Task: estimate the r²SCAN result for CeCo₃B₂ (space group P6/mmm).
Answer: net moment 0.00 μB per atom

Task: estimate the r²SCAN result for Zn₈Hf₉N₁₈ (space group P3m1).
Answer: net moment 0.00 μB per atom

Task: estimate the r²SCAN result for beta-sodium aluminate.
Answer: net moment 0.00 μB per atom

Task: estimate the r2SCAN+rVV10 result for MgAl₂Te₂S₂ (space group C2).
Answer: net moment 0.00 μB per atom

Task: estimate the r2SCAN+U result for BaNiAs₂O₇ (space group P1̄).
Answer: net moment 0.00 μB per atom

Q: What does r2SCAN+U give for Sr₂AlV₂O₉ (space group P2₁/m)?
A: The net moment is 0.00 μB per atom.

Task: estimate the r2SCAN+rVV10 result for InGeTe2 (space group R-3m).
Answer: net moment 0.00 μB per atom

Task: estimate the HSE result for bismuth(III) oxide (space group Pa3̄).
Answer: net moment 0.00 μB per atom

Task: estimate the r²SCAN result for TiTaWC₃ (space group Cmcm).
Answer: net moment 0.00 μB per atom

Task: estimate the r²SCAN result for Ca2TiSnO6 (space group P21/c).
Answer: net moment 0.00 μB per atom

Task: estimate the r²SCAN result for Sr2ZrGeO6 (space group Pnma).
Answer: net moment 0.00 μB per atom

Q: What does r²SCAN give for Ti3VO6 (space group R-3)?
A: The net moment is 0.10 μB per atom.

Task: estimate the r2SCAN+rVV10 result for KHf₂Zr₂N₅ (space group R3̄m).
Answer: net moment 0.00 μB per atom

Task: estimate the r2SCAN+rVV10 result for Cs₃Rb₁₂Ga(BF₄)Br₉Cl₆ (space group R3m).
Answer: net moment 0.00 μB per atom

Task: estimate the r2SCAN+U result for Zn₃RuW₄O₁₆ (space group P2/c).
Answer: net moment 0.00 μB per atom

Q: What does r²SCAN give for Sc5Si4N5 (space group P4/mmm)?
A: The net moment is 0.00 μB per atom.

Task: estimate the r²SCAN result for BaSr₂Sn₂O₇ (space group P4₂/mnm).
Answer: net moment 0.00 μB per atom

Q: What does r²SCAN give for Ta₁₂Ge₂C₁₁ (space group P3̄m1)?
A: The net moment is 0.00 μB per atom.

Task: estimate the r2SCAN+rVV10 result for Os₃Ga₂Sb₅ (space group I4̄3m).
Answer: net moment 0.00 μB per atom

Q: What does GGA-PBEsol give for Mg₄Rh₆GaP₆ (space group Im3̄m)?
A: The net moment is 0.00 μB per atom.

Q: What does HSE give for K₂MgS₂ (space group Ibam)?
A: The net moment is 0.00 μB per atom.

Q: What does r²SCAN give for Zr₁₂O₄N₉ (space group R3̄m)?
A: The net moment is 0.00 μB per atom.

Q: What does r²SCAN give for Cu₂GaAlO₄ (space group C2/m)?
A: The net moment is 0.00 μB per atom.

Q: What does r²SCAN give for RbMnZnAs₂ (space group Cccm)?
A: The net moment is 0.00 μB per atom.